{"formula": "θ-CuAl2(001) (Al-terminated)/α-quartz SiO2(0001) (O-terminated) CSL interface with Ru in place of Cu", "case": "one solute atom per 1.08 nm², matched at 3:5 surface cells, rotated by 15°, SiO2 strained by 3.5% and -0.4%", "xc": "PBEsol", "remark": "not checked against measurements; an idealized interface, with no sites tried inside the SiO2; the partner has distorted", "E_seg at the most stable segregation site, relative to a substitutional site in bulk CuAl2 (negative if bound) [eV]": -0.73}